PBE0-D3(BJ) on a saddle from the learned potential OrbMol-v2 run on the gas-phase oxidative addition Ru(CH2CHCHCH2)(CO)2 + H2 → RuH2(CH2CHCHCH2)(CO)2 (remark: not checked against measurements; DFT didn't confirm this saddle) finished: ΔEel(separated reactants → TS) for step 2 of 2 on the singlet potential energy surface = -62.8 kJ mol⁻¹
r2SCAN meta-GGA run on Si, hydrogen–palladium defect pair (H_i–Pd_Si), charge 0, C1 symmetry, atom: the defect's H, with 1 Pd and 1 Si as neighbours finished: on-site force constant along the stiffest axis (all other atoms fixed) = 10.2 eV/Å², on-site IFC (intermediate axis, other atoms fixed) = 3.68 eV/Å², on-site force constant along the softest direction (all other atoms fixed) = 0.46 eV/Å², harmonic zero-point energy difference (H minus D) = 54 meV
transition-state theory on optB88-vdW//r2SCAN+rVV10 run on amorphous WO3 with 4.1 × 10¹⁴ OH/cm² (model of W native oxide), reaction Mo(C6H6)2 → C12H11Mo* + H* (by C-H scission), 1.46 nm² supercell, gas pressure 10 Pa (remark: r2SCAN+rVV10 missed its lab check on sticking probabilities; a higher saddle may lie on the way; a lower path may exist; a structure isn't fully relaxed; an electron probably moves on adsorption; may be too low, as electrons probably enter the slab's coarsely sampled conduction band; one patch of a glass that a learned potential made; the adsorbed molecule is an ion; the path was followed in a higher electronic state; the product can fall back, so it assumes a further step that takes 1 s; with estimated vibrations) finished: log10 of the net rate per site in s⁻¹ at 150 °C, ignoring competing reactions = -14.5, log10 of the net rate per site in s⁻¹ at 250 °C, ignoring competing reactions = -11.9, log10 of the net rate per site in s⁻¹ at 350 °C, ignoring competing reactions = -11.1, log10 of the net rate per site in s⁻¹ at 450 °C, ignoring competing reactions = -11.3
ωB97M-V//r2SCAN+rVV10 run on OH-terminated amorphous HfO2 (6.7 OH nm⁻²), bis(ethylcyclopentadienyl)ruthenium adsorbed on a full inhibitor layer of 3-hexyne (bound by hexyne + H* → C6H11*; 2.5 per nm²), in-plane cell area 1.19 nm² (remark: not checked against measurements; one patch of a glass that a learned potential made) finished: adsorption energy for molecular (undissociated) adsorption, negative if favourable = -0.89 eV
r2SCAN meta-GGA run on amorphous multicomponent oxide with In, Ga and Zn cations in a mole ratio of 1:1:2, Zn atom (bonded to 4 O; 2.48 Å from the defect) at interstitial H (charge -1; as a hydroxyl; nearest metals Zn at 2.5 Å, Zn at 2.6 Å, Ga at 2.9 Å, In at 3.4 Å and Ga at 3.5 Å) (remark: not checked against measurements; a learned potential made the glass; metals trap two of the electrons, and in HSE06 such forms are almost never as stable as charge +1; without the cell's charged background, about 0.2 eV higher per unit of positive charge; with the core hole its sign may differ) finished: initial-state zinc 1s core-electron binding energy minus its mean value in the film without defects = 0.69 eV, initial-state contribution to the Zn 1s binding energy shift, referenced to the same atom with no defect present = -0.18 eV
B2GP-PLYP-D3(BJ)//ωB97X-D3(BJ) run on gas-phase dissociative electron attachment e⁻ + InH3(PMe3) → InH2(PMe3) + H⁻ (remark: not checked against measurements) finished: thermochemical threshold Eth(0 K) = 2.54 eV
scalar-relativistic PBE0 run on pair of neutral He and Xe atoms in vacuum, lowest-energy electronic solution found, head-on encounter, energy as ECM (remark: the same calculation in r2SCAN missed its lab check on noble gases' repulsion below 80 eV) finished: internuclear separation at closest approach for E = 1 eV = 2.143 Å, internuclear separation at closest approach for E = 3 eV = 1.802 Å, internuclear separation at closest approach for E = 10 eV = 1.399 Å, internuclear separation at closest approach for E = 30 eV = 1.028 Å, internuclear separation at closest approach for E = 100 eV = 0.717 Å, internuclear separation at closest approach for E = 300 eV = 0.485 Å
r2SCAN+rVV10 run on α-cristobalite SiO2(101) surface with 4.9 single silanols/nm², etch step (*O)2SiF2 + H2(g) → (*O)SiHF2 + *OH (H2 breaking the Si-O back bond; once the site has reacted with 1 HF), A_cell = 1.63 nm² finished: Si-H distance at the transition state (a bond that the reaction forms) = 1.63 Å, O-H distance at the transition state (a bond that the reaction forms) = 1.19 Å, scissile H–H bond length in the transition-state geometry = 1.06 Å, scissile Si–O bond length in the transition structure = 1.88 Å, lower-bound value of the transition structure's imaginary frequency = 1095 cm-1
r2SCAN+rVV10 run on clean Cu(111) surface, surface Cu atom (bonded to 9 Cu, and to Br of the adsorbate; level with the adsorbate-free surface's top heavy atom; one of 4 alike) beside reacted BBr3 (split into BBr2 (on Cu) and Br (on Cu)), θ = 1.14 nm⁻² (remark: other products may be lower) finished: minimum Cu–Cu bond length = 2.50 Å, upper end of the Cu–Cu bond-length range = 2.58 Å, bond length between surface Cu and adsorbate Br = 2.54 Å
r2SCAN-D4//ωB97X-D3(BJ) run on gas-phase dissociation RuMeCl2 → RuMeCl + Cl (remark: not checked against measurements; a ground state's spin is unsure) finished: ΔE_diss(0 K) = 3.89 eV
LDA on PBEsol geometries run on NiSi2 (Fm-3m, #225), randomly distributed substitutional C on Si sites, Si-site fraction 18%, overall site fraction 12.1/100 (remark: the lattice partly rebuilt itself on relaxing; a cell changed shape, which a film might not allow; not fully relaxed) finished: density of states at the Fermi level = 0.29 states/(eV atom)
LC-ωPBE-D3(BJ)/SMD//B3LYP-D4 run on aqueous-phase Ge–H bond breaking by F⁻ attack on a Ge(GeH3)2(OH)–H cluster representing germanium, 3 further explicit waters, etchant at 1 mol/L, a second alternative to the lowest path found, direct path with no adduct (remark: this method missed its lab check; ωB97M-V's barriers for Ge and SiGe are far above those from measured etch rates) finished: Gibbs free energy of activation ΔG‡ at 25 °C for the greatest climb from the reactants or any previously reached minimum = 159.5 kJ mol⁻¹